crystal  system  functional  remark  result
P substituting for Ti at the coincidence interface of C54 TiSi2(001) with Ru(0001)  substituting on the most compressed Ti site, one solute atom per 0.79 nm², matched at 1:3 surface cells, rotated by 29.9°, Ru strained by 2% and 1.4%, with a the shortest axis and c the longest  DFT (r2SCAN)  not checked against measurements; an idealized interface, with no sites tried inside the Ru  energy change on moving the solute from a substitutional site in bulk TiSi2 to the segregation site -2.03 eV
substitutional Ru on Si sites at the (101) twin boundary of C54-TiSi2  solute coverage of one atom per 0.80 nm², a < b < c setting  RPBE  not checked against measurements  E_seg at the most stable segregation site, relative to a substitutional site in bulk TiSi2 (negative if bound) -0.95 eV
Al-for-Ti substitutional defect at the coincidence heterointerface between C54 TiSi2(001) and bcc Ta(110)  substituting on the most open Ti site, one solute atom per 1.18 nm², matched at 6:15 surface cells, rotated by 10.7°, Ta strained by 1.6% and 0.2%, with a the shortest axis and c the longest  DFT (r2SCAN)  not checked against measurements; an idealized interface, with no sites tried inside the Ta  energy change on moving the solute from a substitutional site in bulk TiSi2 to the segregation site -1.95 eV
Si substituting for Ti at the coincidence interface of C54 TiSi2(001) with N-terminated wurtzite AlN(000-1)  one antisite atom per 0.79 nm², matched at 4:9 surface cells, rotated by 0.1°, AlN strained by 2.5% and 1.9%, with a the shortest axis and c the longest  DFT (r2SCAN)  not checked against measurements; an idealized interface, with no sites tried inside the AlN  E_seg at the most stable segregation site, relative to a substitutional site in bulk TiSi2 (negative if bound) -2.97 eV
Ni substituting for Ti at the coherent interface of C54 TiSi2(001) with O-terminated α-quartz SiO2(0001)  one solute atom per 0.59 nm², matched at 1:1 surface cells, rotated by 0.1°, SiO2 strained by -2.9% and -3.4%, with a the shortest axis and c the longest  RPBE  not checked against measurements; an idealized interface, with no sites tried inside the SiO2  E_seg at the most stable segregation site, relative to a substitutional site in bulk TiSi2 (negative if bound) -1.24 eV
substitutional P on a Si site at the C54 TiSi2(001)/Ti-terminated TiN(111) coincidence interface  substituting on the most open Si site, one solute atom per 1.38 nm², matched at 7:19 surface cells, rotated by 4.2°, TiN strained by -3.1% and -3.6%, with a the shortest axis and c the longest  DFT (r2SCAN)  not checked against measurements; an idealized interface, with no sites tried inside the TiN; may not be fully relaxed; the host has moments that may be an artifact; the interface was relaxed in a higher electronic state  energy change on moving the solute from a substitutional site in bulk TiSi2 to the segregation site -0.02 eV